[DFT-PBE] VReB (space group Cmcm): net magnetic moment μ = 0.0 Bohr magnetons per atom
[DFT-r2SCAN] Mn3NiZnGa (space group Immm): atomic volume = 14 A^3/atom
[DFT-HSE06] TaNS (space group P63mc): calculated energy band gap = 1.6 eV
[DFT-r2SCAN] NaLa(O2)2 (space group I41/a): formation enthalpy = -1.9 eV/atom
[DFT-HSE06] cesium hexafluorozirconate (space group Fm-3m): calculated energy band gap = 9.4 eV
[DFT-r2SCAN] SrRhF8 (space group P-1): maximum local magnetic moment = 0.97 μ_B, net magnetization = 0.00 T, E(lowest non-FM order) − E(FM) = -2 meV per magnetic atom
[DFT-r2SCAN] K3AgCoO4 (space group C2): maximum local magnetic moment = 2.88 μ_B, net magnetization = 0.00 T, E(lowest non-FM order) − E(FM) = -2 meV per magnetic atom
[DFT-r2SCAN] yttrium borate (space group P212121): calculated minimum direct band gap = 5.76 eV